## iridium (100) surface with adsorbed SiH, supercell area of 1.19 nm²
optB88-vdW//rev-vdW-DF2 results
E_form per adsorbate (mean, 10.9 nm⁻², reference states SiH4(g), H2(g)): -2.19 eV
E_form per adsorbate (mean, 11.8 nm⁻², reference states SiH4(g), H2(g)): -2.04 eV
E_form per adsorbate (mean, 13.4 nm⁻², reference states SiH4(g), H2(g)): -1.73 eV

## amorphous In-Ga-Zn-O (In:Ga:Zn = 1:2:1), Ga atom (neighbours O at 1.88, 1.95, 1.99, 2.01 and 2.04 Å; nearest metal Ga at 2.96 Å; 1.82 Å from the defect) at an O vacancy (charge +1; the missing O was bonded to 3 Ga; nearest metals Ga at 1.8 Å, Ga at 1.9 Å, Ga at 2.2 Å, Zn at 2.8 Å and Ga at 3.5 Å)
HSE06 on r2SCAN geometries results
remark: a learned potential made the glass; this form is never the stable one in HSE06
integrated s spin density within the atom's PAW sphere: 0.006 electrons
p-projected spin density integrated over the atomic PAW sphere: 0.014 electrons
net spin of d character in the atom's projector augmented-wave sphere: 0.011 electrons